First-principles data

At the GGA-PBE level, cubic Li2ZnAl (No. 216) shows a total magnetic moment per atom of 0.00 Bohr magnetons per atom. According to GGA-PBE, tetragonal Rh3Al4 (No. 123) has a V/N of 14.9 Å³ per atom.